DFT results

At the MN12-SX level, wurtzite BeO (under biaxial strain of +2% in the (10-10) plane) shows a calculated E_gap of 9.19 eV. Experimentally, unstrained BeO (P63mc) has a band gap of 10.4 eV.
At the LDA level, ordered CdGe0.5Si0.5As2 [I-4] (P = 3 GPa) shows a calculated E_gap of 0.48 eV.
At the r2SCAN+SOC level, K2SICl3Br2 [Fmm2] shows a calculated E_gap of 1.35 eV.
At the QSGW level, CsNaPH [P3m1] (at 1 GPa) shows a calculated E_gap of 3.10 eV.
According to RS-DDH, InAl2N3 [P-3m1] (P = 12 GPa) has a calculated E_gap of 4.30 eV.
According to HSE06, RbLiSe [P4/nmm] has a calculated E_gap of 3.44 eV.
According to DD-RSH-CAM, BaSn2O3 [C2/c] has a calculated E_gap of 2.12 eV.
At the HSEsol level, Al2NP [R3m] (under biaxial strain of -3% in the (0001) plane) shows a calculated E_gap of 0.00 eV.